DFT results

Q: What does MACE-MPA-0 (machine-learned potential) give for BaAu2SnS2Se2 (C2)?
A: The ΔEf is -0.73 eV atom⁻¹.

Task: estimate the LAK result for Al₂La₃ (Immm, no. 71) (remark: doubtful: it includes the strain energy of another functional's geometry).
Answer: ΔEf -0.39 eV atom⁻¹

Task: estimate the SCAN result for SrPdSi (P63/mmc) (remark: doubtful: it includes the strain energy of another functional's geometry).
Answer: ΔEf -0.73 eV atom⁻¹

Task: estimate the rVV10 result for BrCl₃Lu₂S₄Sc₂ (Fmm2, no. 42).
Answer: ΔEf -2.20 eV atom⁻¹

Q: What does TM give for dinickel silicide (Pmmn, no. 59) (remark: doubtful: it includes the strain energy of another functional's geometry)?
A: The ΔEf is -0.60 eV atom⁻¹.
Measurements on Ni2Si (anti-PbCl2 type, low-temperature form, Pnma) find a formation enthalpy of -0.455 eV/atom (298 K).

Q: What does GGA-PBEsol give for BaHfSe₃ (P-1, no. 2)?
A: The ΔEf is -1.63 eV atom⁻¹.

Task: estimate the LDA result for PbCd3Se2Te2 (Cm).
Answer: ΔEf -0.36 eV atom⁻¹

Q: What does HSE give for Al₄As₈Ga₃In (R3m, no. 160)?
A: The ΔEf is -0.53 eV atom⁻¹.